The reaction (O)2AlCl* + H2O → (O)2Al(OH)* + HCl (co-reactant's ligand exchange; following O-H* + AlCl3 → O-AlCl2* + HCl and then O-H* + O-AlCl2* → (O)2AlCl* + HCl; the grafted Al is bonded to two O and one OH of the surface) on SiO2 (amorphous, OH coverage 4.1 nm⁻²) (1.45 nm² supercell) was studied in r²SCAN+rVV10 (remark: this method missed its lab check on barriers; a lower path may exist; no saddle was found; one patch of a glass that a learned potential made), where its E_a (from the adsorbed state) equals 1.93 eV and its overall barrier for reaction and desorption, taken as the largest uphill energy difference from any earlier to any later state equals 1.93 eV.